First-principles data

Q: What does r²SCAN give for ZrWMo14 [Cmmm]?
A: The mean Bader basin volume V$_{Bader}$ of Zr is 12.7 Å^3, the mean Bader basin volume V$_{Bader}$ of W is 17.8 Å^3 and the mean Bader basin volume V$_{Bader}$ of Mo is 16.0 Å^3.

Q: What does r²SCAN give for Ca$_{2}$Ni$_{7}$AlP$_{3}$ [I$\bar{4}$m2]?
A: The interband part of Im ε(ω) at a photon energy of 3 eV is 7.1 and the interband part of Im ε(ω) at a photon energy of 5 eV is 5.9.